DFT results

HISS gives a neutral Ni vacancy in Fe7Pt3Ni2 in P2/m (24-atom cell) (remark: doubtful: the cells may be in different spin or electronic states, so their differences needn't come from the stated change) a density of states within about 0.4 eV of the Fermi energy of 0.229 states/eV per atom, a spin polarization near EF of -34.28 %, a total spin moment per cell of 49.26 μB and a highest spin moment of any atom of 3.421 μB.
DFT-r2SCAN gives an Al-on-Fe substitution (12-fold site) in Fe2Ge in P-62m, No. 189 (1 in 18) (remark: doubtful: the cells may differ in a second way, such as a distortion that only some of them made, so their differences needn't come from the stated change) a density of states within about 0.4 eV of the Fermi energy of 0.553 states/eV per atom, a spin polarization near EF of -39.79 %, a total spin moment per cell of 36.9 μB and a highest spin moment of any atom of 2.711 μB.
DFT-PBEsol predicts that C substituting for N in Ca3MgN in Pm-3m (1 in 7) has a density of states within about 0.4 eV of the Fermi energy of 0.720 states/eV per atom.
DFT-PBEsol predicts that Ta4NbW11 in P-4m2, No. 115 has a density of states within about 0.4 eV of the Fermi energy of 0.470 states/eV per atom, a Voigt–Reuss–Hill shear modulus of 117.1 GPa, a polycrystalline Young's modulus (Hill) of 309.0 GPa, an elastic constant C11 of 437.9 GPa, an elastic constant C12 of 224.0 GPa and an elastic constant C13 of 193.3 GPa.
HISS predicts that ScPdNi4 in F-43m, No. 216 has a density of states within about 0.4 eV of the Fermi energy of 0.602 states/eV per atom.
HSEsol gives an O-on-N substitution in YZr4N4 in I4/m, No. 87 (1 in 16) a density of states within about 0.4 eV of the Fermi energy of 0.295 states/eV per atom.
optB86b-vdW gives Mg10NiRh7Bi2 in I4/mmm, No. 139 (far pair) a density of states within about 0.4 eV of the Fermi energy of 0.516 states/eV per atom.
r²SCAN+SOC predicts that MgYCu in P-62m has a density of states within about 0.4 eV of the Fermi energy of 0.796 states/eV per atom.
DFT-HSE06 predicts that a Sc-on-Y substitution in YPd5Sn in P4/mmm, No. 123 (25% Sc) has a density of states within about 0.4 eV of the Fermi energy of 0.167 states/eV per atom.
DFT-PBEsol predicts that La2Ag3Cu2 in C2/m, No. 12 has a density of states within about 0.4 eV of the Fermi energy of 0.609 states/eV per atom.
DFT-PBEsol gives an As-on-Si substitution (next to 1 Mo, 5 Si and 4 W) in ordered W0.75Mo0.25Si2 in Cmmm, No. 65 (1 in 16) a density of states within about 0.4 eV of the Fermi energy of 0.172 states/eV per atom.
DFT-r2SCAN predicts that a neutral Te vacancy in Sc8As3Te3Se in R-3m, No. 166 (30-atom cell) has a density of states within about 0.4 eV of the Fermi energy of 0.566 states/eV per atom.
DFT-HSE06 predicts that Sn substituting for Ga (site 2 of 3) in Ca2ZnGa4Al3 in C222 (1 in 12) has a density of states within about 0.4 eV of the Fermi energy of 0.191 states/eV per atom.
DFT-PBEsol gives Mn3FePdNi5 in Pmm2, No. 25 a density of states within about 0.4 eV of the Fermi energy of 1.153 states/eV per atom, a spin polarization near EF of 5.36 %, a Voigt–Reuss–Hill shear modulus of 66.06 GPa, a polycrystalline Young's modulus (Hill) of 173.9 GPa, a maximum zone-centre phonon frequency ω_max of the modelled cell of 291.1 cm-1 and a highest spin moment of any atom of 3.278 μB.
GFN1-xTB (tight binding) predicts that SnPt3Se8 in P-3m1, No. 164 has a density of states within about 0.4 eV of the Fermi energy of 0.434 states/eV per atom.
DFT-r2SCAN gives Ba2Mg4Sn3Sb in P-4m2, No. 115 a density of states within about 0.4 eV of the Fermi energy of 0.205 states/eV per atom.
LDA (VWN) gives In2Te3 in C2/m, No. 12 a density of states within about 0.4 eV of the Fermi energy of 0.400 states/eV per atom.
DFT (LDA) predicts that Ti2Ni2Sn in P42/mnm has a density of states within about 0.4 eV of the Fermi energy of 0.640 states/eV per atom.
AM05 predicts that a Mn-on-Sc substitution in ScTe in P63/mmc, No. 194 (1 in 16) has a density of states within about 0.4 eV of the Fermi energy of 0.691 states/eV per atom, a spin polarization near EF of -4.91 %, a total spin moment per cell of 4.333 μB and a highest spin moment of any atom of 3.897 μB.
DFT-r2SCAN predicts that ZrPd2Cu in Pmmn has a density of states within about 0.4 eV of the Fermi energy of 0.407 states/eV per atom.
r²SCAN+rVV10 predicts that a neutral Al vacancy (next to 6 Al, 2 Co, 2 Ir and 4 Ni) in IrCoNiAl3 in Amm2, No. 38 (24-atom cell) has a density of states within about 0.4 eV of the Fermi energy of 0.318 states/eV per atom, a spin polarization near EF of 23.14 %, a total spin moment per cell of 3.159 μB and a highest spin moment of any atom of 0.995 μB.
DFT-PBEsol predicts that a Si-on-Sb substitution (site 1 of 2) in Pd12InSb3 in P4/mmm, No. 123 (1 in 6) has a density of states within about 0.4 eV of the Fermi energy of 0.397 states/eV per atom.
DFT-PBEsol gives an Y-on-Tb substitution in TbAl2 in Fd-3m, No. 227 (25% Y) a density of states within about 0.4 eV of the Fermi energy of 1.996 states/eV per atom, a spin polarization near EF of -74.54 %, a total spin moment per cell of 18.77 μB and a highest spin moment of any atom of 6.042 μB.
TPSS predicts that a Sb-on-Nb substitution (site 1 of 2) in ZrNb2VN4 in Pmm2, No. 25 (25% Sb) has a density of states within about 0.4 eV of the Fermi energy of 0.343 states/eV per atom.